{"formula": "In₂AlBN₄", "sg": "I4̄, tetragonal", "case": "+2% uniaxial strain along [110]", "xc": "PET-OMat-S (machine-learned potential)", "E(ε) − E(0) [meV/atom]": 3.587, "σ_uniaxial (tensile > 0) [GPa]": 4.841}
{"formula": "Cu2TeS", "sg": "Cmc21", "xc": "PET-OMAD-S (machine-learned potential)", "lowest ω_opt(Γ) (< 0 if imaginary) [cm-1]": 43.21}
{"formula": "Au₅BiF₈", "sg": "C2/m, monoclinic", "xc": "DFT-r2SCAN", "remark": "without LO-TO splitting", "maximum zone-center phonon frequency (no LO-TO splitting) [cm-1]": 551}
{"formula": "TiRu₂Al₃", "sg": "P4/mmm, tetragonal", "case": "on the lattice of TiCo2Al3", "xc": "HISS", "D(E) averaged from about 0.2 eV below to about 0.2 eV above EF [states/eV per atom]": 0.406}
{"formula": "SrSnF6", "sg": "Fm-3m", "xc": "SevenNet-0 (machine-learned potential)", "cell volume per atom [A^3/atom]": 21}
{"formula": "Pb₃CdS₂Se₂", "sg": "R3m, rhombohedral", "case": "-1.5% uniaxial strain along [11-20]", "xc": "DFT-HSE06", "remark": "without LO-TO splitting", "maximum zone-center phonon frequency (no LO-TO splitting) [cm-1]": 237}
{"formula": "Na2HfZr3N6", "sg": "Cm", "xc": "MACE-MPA-0 (machine-learned potential)", "transverse elastic wave velocity in the polycrystal [km/s]": 3.340, "elastic Debye temperature θD [K]": 468.4}
{"formula": "Ag2HgGeTe4", "sg": "I-42m", "xc": "DFT-HSE06", "remark": "doubtful: the gap is so narrow that the bands may be inverted", "directionally averaged hole effective mass (harmonic mean) [mₑ]": 0.086}
{"formula": "CaF₂", "sg": "Fm3̄m, cubic", "case": "+1.12% shear strain between [001] and [110]", "xc": "PET-OMAD-S (machine-learned potential)", "E(ε) − E(0) [meV/atom]": 0.177, "σ_shear [GPa]": 0.384}
{"formula": "Ti₆Mo₂Cu₃Ni", "sg": "I4mm, tetragonal", "xc": "EAM (force field)", "bulk modulus [GPa]": 129}
{"formula": "orthorhombic Bi₂SiO₅", "sg": "Cmc2₁, orthorhombic", "case": "-3% uniaxial strain along [100], other dimensions held", "xc": "optB88-vdW", "E(ε) − E(0) [meV/atom]": 5.625, "σ_uniaxial (tensile > 0) [GPa]": -4.066}
{"formula": "Sr₂MnSO₆", "sg": "Fm3̄m, cubic", "xc": "EV93", "remark": "not the ground state", "net magnetic moment μ [μB per atom]": 0.5}
{"formula": "Y₂CuPd", "sg": "Fm3̄m, cubic", "xc": "LDA+SOC", "remark": "doubtful: it includes the strain energy of another functional's geometry", "E_f [eV per atom]": -0.5}
{"formula": "WNi₄Cu", "sg": "F4̄3m, cubic", "xc": "MACE-MPA-0 (machine-learned potential)", "remark": "without LO-TO splitting", "maximum zone-center phonon frequency (no LO-TO splitting) [cm-1]": 428}
{"formula": "B2NP", "sg": "P-4m2", "case": "-2% uniaxial strain along [001]", "xc": "HSE03", "calculated Eg [eV]": 1.1}
{"formula": "W₅Nb₃", "sg": "P4̄m2, tetragonal", "xc": "DFT-r2SCAN", "cell volume per atom [A^3/atom]": 17}